Simulation summary

When [Hf(C₂H₅NO₂)(OH)₄(H₂O)] in aqueous solution (distorted octahedral, singlet, ligand bound by 1 carboxyl O, protonated at amine N; ligand, in any protonation state: glycinate) is calculated with ωB97M-V/SMD//B3LYP-D4 with no outer waters, the IAO net charge q(Hf) is 1.68 e, the intrinsic atomic orbital charge on the glycinate ligand is 0.16 e, the mean IAO charge of the hydroxo ligands is -0.50 e, the net charge of the inner-sphere water molecule in the intrinsic atomic orbital basis is 0.17 e and the IAO charge on the most positive H is 0.435 e.